Computed values

Task: estimate the LAK on r2SCAN geometries result for an O atom (neighbours In at 2.03 Å (which has 4 O), In at 2.04 Å (4 O), In at 2.12 Å (6 O); 1.82 Å from the defect) at an O vacancy (charge +2; the missing O was bonded to 3 In and 1 Ga; nearest metals In at 2.3 Å, Ga at 2.4 Å, In at 2.5 Å, In at 3.2 Å and Ga at 3.5 Å) in amorphous In-Ga oxide (In:Ga = 2:1) (remark: such values missed their lab check; a learned potential made the glass).
Answer: quadrupole coupling C_Q of ¹⁷O 4.86 MHz and field-gradient asymmetry η 0.30

Task: estimate the r²SCAN result for an O atom (bonded to 1 In, 1 Ga and 1 Zn; 3.03 Å from the defect) at two interstitial H from a split H2 (charge 0; as one H on metal and a hydroxyl; the metals nearest to either H are Zn at 1.7 Å, Zn at 1.7 Å, Zn at 2.3 Å, Ga at 2.4 Å and Ga at 2.6 Å) in InGaZnO4 (amorphous, low density, 5.53 g/cm³) (remark: such values missed their lab check; a learned potential made the glass).
Answer: quadrupole coupling C_Q of ¹⁷O 3.72 MHz and field-gradient asymmetry η 0.52